hybrid DFT (HSE06) gives a sheet of SnSiS2Se2 a calculated band gap of 0.9 eV. DFT (PBEsol) gives the InGaSb2(010) surface [Cm] (8.6 Å film) a surface energy of 0.5 J/m². DFT-LDA predicts that a Cd dopant on an In site (11-fold site) in Ag3In4 [Amm2] (12.5% Cd) (remark: doubtful) has a density of states within about 0.4 eV of the Fermi level of 0.306 states/eV per atom. DFT-LDA gives the C49 TiSi2(001) surface (3.5 Å film) a surface energy of 2.1 J/m². HSE03 gives CuH2AsO4 [Pna21] a calculated gap between filled and empty levels of 1.552 eV. revPBE+D3(BJ) predicts that the (11-20) surface of MgGeN2 [P3m1] (4.8 Å film) has an electron affinity of 3.9 eV. SevenNet-l3i5 (machine-learned potential) gives a neutral Cd antisite on the Ga site in MgCdGa4O8 [F-43m] (28-atom cell, from the pure elements) a formation energy of 3.7 eV. DFT (PBEsol) gives the Cd4HgTe5(11-20) surface [R3m] (4.6 Å film) a mean distance to the nearest neighbour of 2.743 Å, a distance between the film's outermost nuclei of 2.851 Å and a shortest distance between two atoms of 2.741 Å.